DFT results

a single Zn adatom at a close-packed step of Rh(100) by transition-state theory on RPBE with PBEsol's prefactor (remark: the same calculation in r2SCAN+rVV10 missed its lab check on barriers; the prefactor is assumed, and may be tenfold off) => frequency per pathway of exchange descent at the step edge at 25 °C 4.6e-09 s⁻¹, frequency per pathway of exchange descent at the step edge at 100 °C 7.5e-05 s⁻¹, frequency per pathway of exchange descent at the step edge at 250 °C 4.7 s⁻¹, frequency per pathway of exchange descent at the step edge at 400 °C 2200 s⁻¹
GaF3(01-12) with a single GaF3 unit added, reaction GaBr2* + F* → GaFBr2(g) at the added Ga atom (originally bonded to 6 F), 2.01 nm² cell by HSE06-D3(BJ)//r2SCAN+rVV10 (remark: not checked against measurements; a state may be metastable) => E_des of the etch product 2.27 eV
monoclinic gallia, Zn_i defect, charge +2, no free-carrier scattering, 1e20 defects/cm³ by PBEsol (partly with r2SCAN force constants) + T-matrix and Boltzmann transport (remark: the same calculation in r2SCAN missed its lab check on dopants that give free carriers; the defect's scattering is probably a little low; the longest shear waves are probably too slow) => average rate of phonon scattering by defects at 1 THz 1.4 ns⁻¹
gas-phase dissociation MgCpCl → MgCl + Cp by PBE0-D3(BJ)//ωB97X-D3(BJ) (remark: not checked against measurements) => BDE at 0 K 3.47 eV
bare Pt(110), recoil ejection of Pt from the surface, kick along the outward normal to the Pt atom, which has 7 Pt-Pt bonds to the surface and is outermost, 0.87 nm² cell at 0 K, one trajectory after a recoil of 6.973 eV by r2SCAN molecular dynamics => rise in potential energy 22.17 fs into the simulation 0.85 eV, rise in potential energy 41.23 fs into the simulation 1.92 eV, rise in potential energy 67.28 fs into the simulation 3.12 eV, rise in potential energy 98.28 fs into the simulation 4.14 eV, rise in potential energy 128.06 fs into the simulation 4.89 eV, rise in potential energy 176.06 fs into the simulation 5.62 eV
the gas-phase ligand exchange Al(C2H5)2F + Zn(C2H5)2 → Al(C2H5)3 + Zn(C2H5)F by ωB97X-D3(BJ) => d(Al-F) for the reacting bond of reactant 1 1.67 angstrom, BO_Mayer(Al–F) of the reacting bond in reactant 1 1.06, Hirshfeld stockholder charge of the first reactant's aluminum atom 0.63 e, internuclear distance of the reacting Zn–C bond in the second reactant 1.96 angstrom, Mayer bond order of the reacting Zn-C bond in the second reactant 0.97, Hirshfeld atomic charge q(Zn) in the second reactant 0.48 e
InAlP2 [P-4m2], interstitial Si by HSE06 (remark: a lower state may be missing; this method missed its lab check) => charge-state transition level (2+/0) referenced to the VBM 1.17 eV, charge-state transition level (2+/0) under the CBM 1.10 eV
hydrogen interstitial (H_i) in amorphous In-Mg oxide with In:Mg = 5:1, 145-atom sample no. 3 by HSE06 (relaxed in HSE06) (remark: a learned potential made the glass; not checked against measurements; the RPA puts such levels lower in energy) => E_CBM − ε(+1/-1) for the lowest-energy site at each q (hydride only at q = -1) -1.29 eV, +1/-1 transition level depth below the conduction band edge, from the global-minimum site of each charge state -1.01 eV
indium gallium zinc oxide [P2/m], W_Ga defect, Ga and Zn ordered in rows, charge +2, spin 1/2, about Cs symmetry, nucleus: O with 1 W at 1.93 Å and 3 In at 2.29 to 2.32 Å, 1.93 Å from the atom with the most spin by DD-PBE0 on HSE06 geometries (remark: sensitive to the k-mesh) => isotropic ¹⁷O hyperfine constant A_iso -2.01 MHz, ¹⁷O dipolar hyperfine coupling T (A∥ = a_iso + 2T) -9.35 MHz, ¹⁷O NQCC 1.27 MHz, net spin within the atom's Voronoi cell 0.062 electrons
normal Si–Si bond plus one extra H atom near the interface of SiO2 with Si0.75Ge0.25(001) pseudomorphically strained to Si, 1.6 Å into the Si0.75Ge0.25 from interface 1 by TASK (remark: one site in one model; a metastable level in HSE06; its depth differs with its charge; the same calculation in HSE06 missed its lab check) => (+1/0) charge transition level above the VBM of Si0.75Ge0.25 0.62 eV, (0/-1) charge transition level above the VBM of Si0.75Ge0.25 0.25 eV
Cl-covered GaN(0001), θ = 0.75 per top Ga atom, recoil ejection of Ga from the surface, kick along the outward normal to the Ga atom, which has 3 Ga-N and 2 Ga-Cl bonds to the surface and lies 2.12 Å below the highest atom, 1.05 nm² cell at 0 K by r2SCAN (remark: not checked against measurements) => ΔE for removal of neutral Ga to infinity (all atoms frozen) 10.07 eV
H-terminated Si0.5Ge0.5(100)-(2×1) with one H per dimer atom, etch step (*Si)2SiH2 → the surface without it + SiH2(g) (SiH2 leaving; once the site has reacted with 1 H2), at the Si that starts bonded to H at 1.49, H at 1.49, Si at 2.35 and Si at 2.35 Å, whose 2.35 Å bond breaks, 1.22 nm² cell by HSE06-D3(BJ)//r2SCAN+rVV10 (remark: its k-points omit Γ, so the gap may be too wide; one random arrangement of the alloy) => calculated electronic gap of the starting thin slab model, counting surface states 2.15 eV, HOMO level of the slab before the etch step (E_vac = 0) -5.28 eV, slab conduction band minimum (CBM) including surface states, relative to vacuum, before reaction -3.13 eV, calculated gap between the highest occupied and lowest unoccupied levels of the thin slab, surface states included, after the step and loss of any gaseous product 1.12 eV, slab HOMO energy vs. vacuum after reaction, with any gas-phase product removed -5.35 eV, lowest unoccupied orbital energy ε_LUMO of the slab relative to E_vac (post-step, any volatile product removed) -4.22 eV